| Formula | Symmetry | Case | Theory | Remark | ⁶⁹Ga isotropic hyperfine coupling [MHz] | Anisotropic part (A∥ − a_iso)/2 of the ⁶⁹Ga hyperfine interaction [MHz] |
|---|---|---|---|---|---|---|
| InGaZnO4 (IGZO) | P2/m, #10 | interstitial O, Ga and Zn ordered in rows, charge -1, spin 1/2, about Cs symmetry, nucleus: Ga with 5 O at 1.82 to 2.09 Å, 3.35 Å from the atom with the most spin | PBEsol on HSE06 geometries | this charge is never the stable one; the state is in doubt; the isotropic part lacks core polarization | -46.5 | 2.92 |
| β-Ga2O3 | C2/m | vacancy of Ga, charge 0, spin 1/2, on the Ga site with 4 O at a mean 1.84 Å, about C1 symmetry, nucleus: Ga with 5 O at 1.87 to 2.08 Å, part of the defect, 3.19 Å from the atom with the most spin | r²SCAN on HSE06 geometries | this charge is never the stable one; the isotropic part lacks core polarization; in a test radical the isotropic part was over 25% off the all-electron value | -5.40 | 0.34 |
| wurtzite gallium(III) nitride | P6_3mc, #186 | interstitial N, charge +2, spin 1/2, about C1 symmetry, nucleus: Ga with 4 N at 1.89 to 2.05 Å, 2.77 Å from the atom with the most spin | DD-PBE0 on HSE06 geometries | the isotropic part lacks core polarization | 72.3 | 21.8 |